Calculated properties

| Compound | Method | Result |
|---|---|---|
| cubic InSb(110) deposited on cubic BaSnO3(110), fit 2 | r2SCAN+rVV10 with HSE06 band edges | valence-band edge of InSb above that of BaSnO3 2.32 eV; conduction-band edge of InSb above that of BaSnO3 -0.177 eV |
| cubic ZrOS(100) deposited on tetragonal BaTiO3(100), fit 2 | r2SCAN+rVV10 with HSE06 band edges | valence-band edge of ZrOS above that of BaTiO3 1.77 eV; conduction-band edge of ZrOS above that of BaTiO3 1.97 eV |